Crystal	Symmetry	System	Functional	Result
TeI	-	atomically thin sheet, biaxially strained in plane by +1.5%	DFT-PBEsol	hole effective mass mh* harmonically averaged over directions 1.066 m_0; E_strain 1.509 meV atom⁻¹; mean in-plane 2D stress (positive = tensile) 0.338 N/m
KSbSe2	#13	under uniaxial strain of +4.5% in the [001] direction	DFT-PBE	maximum distance from Sb to its first-shell neighbors 2.981 Å; ⟨ε⊥⟩ -1.197 %
Cd2WMoO8	P2	+1.2% uniaxial strain along [001]	DFT-PBEsol	length of lattice vector a 5.003 Å; b 5.859 Å; cell parameter along the c axis 5.104 Å; crystal density 7.024 g/cm^3; average nearest-neighbour interatomic distance 1.898 Å; d_min(Mo–first shell) 1.771 Å
SnSSe	#8	-	HSE06@PBE	calculated direct gap Eg,dir 1.110 eV